{"formula": "BaSrPI", "sg": "R3m", "case": "(11-20) surface, 4.6 Å film", "xc": "LDA", "remark": "doubtful: it includes the strain energy of another functional's geometry", "surface energy [J/m2]": 0.57}
{"formula": "wurtzite gallium(III) nitride(10-10) surface", "sg": "P63mc", "case": "11.0-Å-thick slab", "xc": "PBEsol", "surface energy [J/m2]": 1.77}
{"formula": "CsCl-type rubidium bromide(110) surface", "case": "17.3-Å-thick slab", "xc": "PET-OMAD-S (machine-learned potential)", "surface energy [J/m2]": 0.16}
{"formula": "Ti3O5", "sg": "Cmcm", "case": "(001) surface, 5.0 Å film", "xc": "PBEsol", "surface energy [J/m2]": 1.01}
{"formula": "orthorhombic Ti2Ag2SiGe(100) surface", "sg": "Pmn21", "case": "3.8-Å-thick slab", "xc": "LDA", "remark": "doubtful: it includes the strain energy of another functional's geometry", "surface energy [J/m2]": 1.74}
{"formula": "orthorhombic Cu2CoTi(110) surface", "sg": "Pmmm", "case": "4.3-Å-thick slab", "xc": "LDA", "remark": "doubtful: it includes the strain energy of another functional's geometry", "surface energy [J/m2]": 2.09}
{"formula": "tetragonal Al2NiPt(100) surface", "sg": "I4/mmm", "case": "4.1-Å-thick slab", "xc": "r2SCAN", "surface energy [J/m2]": 1.60}
{"formula": "wurtzite-derived magnesium germanium nitride(100) surface", "case": "13.7-Å-thick slab", "xc": "PBEsol+D3(BJ)", "remark": "doubtful: it includes the strain energy of another functional's geometry", "surface energy [J/m2]": 2.16}
{"formula": "PbSb2O6-type CaSb2O6", "sg": "P-31m", "case": "(11-20) surface, 7.9 Å film", "xc": "MACE-MPA-0 (machine-learned potential)", "surface energy [J/m2]": 1.28}
{"formula": "rhombohedral AlInAsSb(11-20) surface", "sg": "R3m", "case": "4.3-Å-thick slab", "xc": "PBE+D3", "remark": "doubtful: it includes the strain energy of another functional's geometry", "surface energy [J/m2]": 0.59}
{"formula": "orthorhombic nickel diantimonide (NiSb2)", "sg": "Pnnm", "case": "(010) facet, 6.4-Å-thick slab", "xc": "PBE", "surface energy [J/m2]": 0.84}
{"formula": "orthorhombic SnSi2CGe2(100) surface", "sg": "Imm2", "case": "3.8-Å-thick slab", "xc": "LDA", "surface energy [J/m2]": 1.00}